Simulation summary

Calculations on In incorporated on the Sn sublattice (InSn) (site 3 of 4) in SnGeTe₂ in Cm (1 out of 12) with PET-OMat-S (machine-learned potential) yield a substitution energy of -0.1 eV.